Sc8C2O (C2/m), (110) surface, 16.8 Å film
functional: DFT (PBEsol)
work function: 3.05 eV

tetragonal intermetallic RuRh₃(100) slab (I4/mmm, #139), 3.8 Å thick film
functional: hybrid DFT (HSE06)
work function: 4.82 eV

rhombohedral MgPdF₆ (magnesium palladium fluoride) (R3̄, #148), (101̄0) surface plane, 5.8 Å thick film
functional: DFT (PBEsol)
work function: 9.28 eV

tetragonal intermetallic PtPd₄Cu₄(110) slab (I4/mmm, #139), 11.4 Å thick film
functional: DFT (r2SCAN)
work function: 4.93 eV

monoclinic Co₂Hf₃Si₄ (cobalt hafnium silicide) (C2/m, #12), (110) surface plane, 3.6 Å thick film
functional: DFT (r2SCAN)
work function: 3.89 eV

Pd2Al (I4/mmm), (101) surface, 14.1 Å film
functional: r²SCAN+rVV10
work function: 4.47 eV

rhombohedral intermetallic Nb₄Rh(0001) slab (R3̄m, #166), 13.8 Å thick film
functional: DFT (r2SCAN)
work function: 3.82 eV

monoclinic intermetallic Au₃Cu₂(001) slab (C2/m, #12), 13.4 Å thick film
functional: HSE03+SOC
work function: 4.80 eV

monoclinic intermetallic Mg₂Pd₂Ga₃(001) slab (C2/m, #12), 12.4 Å thick film
functional: DFT (PBEsol)
work function: 4.08 eV

hexagonal Nb₂CN(112̄0) slab (P6̄m2, #187), 7.5 Å thick film
functional: DFT (r2SCAN)
work function: 4.01 eV

orthorhombic intermetallic Ta₅Au(100) slab (Cmmm, #65), 6.9 Å thick film
functional: r²SCAN+SOC
work function: 4.23 eV

tetragonal intermetallic Hf₄NiSn(101) slab (P4/mcc, #124), 6.3 Å thick film
functional: r²SCAN+rVV10
work function: 3.90 eV

intermetallic Ir₂CoZn, film with its surfaces parallel to the (110) planes, thickness ~8 Å, Ru replacing the outermost Co atoms
functional: DFT (PBEsol)
work function: 5.20 eV

tetragonal intermetallic Ti₄Mo(101) slab (I4/m, #87), 8.7 Å thick film
functional: rVV10
work function: 3.87 eV

CrMnIrSi (chromium manganese iridium silicide), film with its surfaces parallel to the (110) planes, thickness ~8 Å, Ti replacing the outermost Cr atoms
functional: SOGGA
remark: doubtful
work function: 4.38 eV

monoclinic intermetallic Co₂Pt₄Ni₃(100) slab (C2/m, #12), 12.2 Å thick film
functional: HISS
work function: 4.73 eV